Computed values

According to LAK on r2SCAN geometries, diamond-cubic Si (Fd-3m) with 3.12% of its atoms replaced by Ti (1.5×10²¹ cm⁻³) (without spin-orbit coupling, periodic arrangement of neutral dopant atoms, undoped bulk r2SCAN cell dimensions) (remark: not checked against measurements) has a mean energy of the Ti d level in the valence band (above the valence band edge) of -0.49 eV, a bottom of the Ti d level in the valence band (above the valence band edge) of -1.25 eV, a top of the Ti d level in the valence band (above the valence band edge) of -0.070 eV, a filling of the Ti d level in the valence band of 100 % and a share on Ti of the Ti d level in the valence band of 34 %.